{"compound": "4H-SiC", "system": "phosphorus–magnesium defect pair (P_Si–Mg_Si), 4H polytype, charge +1, spin 1, on the quasi-cubic site of Si and the quasi-cubic site of Si, about C1 symmetry, nucleus: Si with 4 C at 1.85 to 1.88 Å, 1.85 Å from the atom with the most spin", "method": "HSE06 hybrid DFT", "remark": "the isotropic part lacks core polarization", "eigenvalue of A(²⁹Si) closest to zero [MHz]": 15.2, "intermediate-magnitude principal value of the ²⁹Si hyperfine tensor [MHz]": 16.2, "²⁹Si principal hyperfine coupling constant of largest magnitude [MHz]": 16.9}
{"compound": "Si", "system": "cobalt–indium defect pair (Co_i–In_Si), charge 0, spin 1, about C3v symmetry, nucleus: Si with 4 Si at 2.36 to 2.39 Å and 1 Co at 2.73 Å, 2.73 Å from the atom with the most spin, mean of 3 alike", "method": "HSE06 hybrid DFT", "remark": "the isotropic part lacks core polarization", "eigenvalue of A(²⁹Si) closest to zero [MHz]": -6.57, "intermediate-magnitude principal value of the ²⁹Si hyperfine tensor [MHz]": -7.86, "²⁹Si principal hyperfine coupling constant of largest magnitude [MHz]": -8.82}
{"compound": "tetragonal Hf1 O4 Si1", "space_group": "I4_1/amd, No. 141", "system": "lanthanum–lanthanum defect pair (La_Hf–La_Hf), charge -1, spin 1/2, about C2h symmetry, nucleus: Si with 4 O at 1.60 to 1.61 Å, 1.61 Å from the atom with the most spin, mean of 2 alike", "method": "HSE06 hybrid DFT", "remark": "the isotropic part lacks core polarization", "eigenvalue of A(²⁹Si) closest to zero [MHz]": 14.0, "intermediate-magnitude principal value of the ²⁹Si hyperfine tensor [MHz]": 15.1, "²⁹Si principal hyperfine coupling constant of largest magnitude [MHz]": 15.5}
{"compound": "sinoite (Si2N2O)", "system": "phosphorus–phosphorus defect pair (P_Si–P_Si), charge -1, spin 1/2, about C1 symmetry, nucleus: Si with 1 O at 1.62 Å and 3 N at 1.71 to 1.74 Å, 2.63 Å from the atom with the most spin", "method": "HSE06 hybrid DFT", "remark": "this charge is never the stable one; the isotropic part lacks core polarization", "eigenvalue of A(²⁹Si) closest to zero [MHz]": -7.65, "intermediate-magnitude principal value of the ²⁹Si hyperfine tensor [MHz]": -9.22, "²⁹Si principal hyperfine coupling constant of largest magnitude [MHz]": -12.1}